* Rh<sub>3</sub>ScY<sub>2</sub> in P4/mmm, tetragonal: PET-MAD-S 1.6 (machine-learned potential) volume 19 Å³/atom
* FeNaGe<sub>2</sub>O<sub>6</sub> in C2/c, monoclinic: r2SCAN+rVV10 (remark: not the ground state) volume 12 Å³/atom